{"compound": "Sn2Si3C4Ge", "space_group": "Cm, No. 8", "system": "Sn_Si (q = 0) (next to 3 C), supercell size: 30 atoms, reference: pure elements", "method": "LDA", "remark": "doubtful: it includes the strain energy of another functional's geometry", "formation energy [eV]": 0.2}
{"compound": "HfTi3N4", "space_group": "Cmmm, No. 65", "system": "Hf_Ti (q = 0) (site 1 of 2), supercell size: 32 atoms, reference: pure elements", "method": "PET-MAD-S 1.6 (machine-learned potential)", "formation energy [eV]": 0.2}
{"compound": "WMo", "space_group": "Cmme, No. 67", "system": "V_Mo (q = 0), biaxial ε∥ = -1.6% in (001) ({110} in cubic indices), 36 atoms/cell, W-rich chemical potentials", "method": "MACE-MPA-0 (machine-learned potential)", "formation energy [eV]": 2.9}
{"compound": "TaN", "space_group": "P-6m2, No. 187", "system": "B_i (q = 0), N-rich chemical potentials, 36 atoms per supercell, biaxial ε∥ = -2.4% in (0001)", "method": "r²SCAN", "formation energy [eV]": 6.7}
{"compound": "Li2TaNbO6", "space_group": "R3, No. 146", "system": "V_Ta (q = 0), supercell size: 40 atoms, reference: pure elements", "method": "PBEsol", "formation energy [eV]": 18.0}
{"compound": "HfTiCO", "space_group": "R3m, No. 160", "system": "Ti_Hf (q = 0), supercell size: 28 atoms, reference: pure elements", "method": "rSCAN", "remark": "doubtful: it includes the strain energy of another functional's geometry", "formation energy [eV]": 0.0}
{"compound": "Sn2GeSi5", "space_group": "Cm, No. 8", "system": "V_Sn (q = 0) (site 3 of 4), supercell size: 48 atoms, reference: pure elements", "method": "AM05", "remark": "doubtful: it includes the strain energy of another functional's geometry", "formation energy [eV]": 2.1}
{"compound": "Ga2AlAs3", "space_group": "P3m1", "system": "neutral As-on-Al antisite, 24-atom cell, from the pure elements", "method": "r²SCAN", "remark": "doubtful: it includes the strain energy of another functional's geometry", "formation energy [eV]": 2.7}
{"compound": "Si3Ge2Sn", "space_group": "P3m1", "system": "neutral Si-on-Sn antisite, 24-atom cell, from the pure elements", "method": "PBEsol", "formation energy [eV]": -0.4}
{"compound": "W2Mo2Ge3Si5", "space_group": "Pm, No. 6", "system": "V_Mo (q = 0) (next to 5 Ge and 5 Si), supercell size: 24 atoms, reference: pure elements", "method": "PBEsol", "formation energy [eV]": 3.0}
{"compound": "GeSb2SeTe3", "system": "Ge_Te (q = 0) (next to 3 Ge and 3 Sb) in a sheet, supercell size: 28 atoms, reference: pure elements", "method": "MACE-MPA-0 (machine-learned potential)", "formation energy [eV]": 0.9}
{"compound": "TaMoSSe3", "space_group": "P3m1, No. 156", "system": "V_Se (q = 0) (site 2 of 3), supercell size: 24 atoms, reference: pure elements", "method": "PBE+D3(BJ)", "formation energy [eV]": 3.4}
{"compound": "ScInSi2O7", "space_group": "C2, No. 5", "system": "V_O (q = 0) (site 3 of 4), supercell size: 33 atoms, reference: pure elements", "method": "r²SCAN", "formation energy [eV]": 5.7}
{"compound": "AlNbCSi", "space_group": "R3m, No. 160", "system": "Al_Si (q = 0), supercell size: 28 atoms, reference: pure elements", "method": "PET-OMAD-S (machine-learned potential)", "formation energy [eV]": 0.2}
{"compound": "FeNiB2", "space_group": "Amm2, No. 38", "system": "V_B (q = 0) (site 2 of 2), supercell size: 24 atoms, reference: pure elements", "method": "PBEsol", "formation energy [eV]": 1.0}
{"compound": "ScBC", "space_group": "P63/mmc", "system": "neutral C interstitial, 24-atom cell, from the pure elements", "method": "r²SCAN", "formation energy [eV]": 5.7}